rev-vdW-DF2 predicts that neutral antisite Zr on the Hf sublattice in HfZrGe2 in #166 (28-atom cell) has a density of states within about 0.4 eV of the Fermi level of 0.269 states/eV per atom.
r2SCAN+rVV10 predicts that Mo substituting for Zr in ZrTiTe4 in P2/m (1 in 4) has a density of states within about 0.4 eV of the Fermi level of 0.341 states/eV per atom, a spin polarisation near the Fermi level of 11.44 %, a net spin moment of the cell of 2.729 μB and a largest spin moment on one atom of 1.987 μB.
r2SCAN meta-GGA gives Ti3Co4Zn in #12 a density of states within about 0.4 eV of the Fermi level of 0.412 states/eV per atom, a spin polarisation near the Fermi level of 58.25 % and a largest spin moment on one atom of 1.135 μB.
HISS gives Co3NiSi2 in Pmn21 (remark: doubtful: the cells may be in different spin or electronic states, so their differences needn't come from the stated change) a density of states within about 0.4 eV of the Fermi level of 0.237 states/eV per atom, a spin polarisation near the Fermi level of -6.24 % and a largest spin moment on one atom of 1.560 μB.
HSE06 hybrid DFT gives Co6PdNi in #156 (remark: doubtful: the cell isn't fully relaxed) a density of states within about 0.4 eV of the Fermi level of 0.393 states/eV per atom, a spin polarisation near the Fermi level of -41.46 % and a largest spin moment on one atom of 2.228 μB.
DFT (PBEsol) gives the neutral F interstitial in BaCuAs in #194 (24-atom cell) a density of states within about 0.4 eV of the Fermi level of 0.214 states/eV per atom.
DFT (PBEsol) predicts that PbSn2HgSe4 in P2/m has a density of states within about 0.4 eV of the Fermi level of 0.311 states/eV per atom.
r2SCAN meta-GGA predicts that W substituting for Mo in C15 ZrMo2 in Fd-3m (25% W) has a density of states within about 0.4 eV of the Fermi level of 0.536 states/eV per atom.